Simulation summary

When FeCo8Se4S4 (space group I4/mmm) is calculated with DFT (PBEsol) (remark: doubtful: the cell and its end members may not have kept one structure), the excess enthalpy over a mechanical mixture of Fm-3m FeCo8S8 and Fm-3m FeCo8Se8 is 25.55 meV per atom.